First-principles data

Pr-Zn-Ga compound PrZnGa (P6₃/mmc, hexagonal)
functional: DFT-r2SCAN
bulk modulus: 69 GPa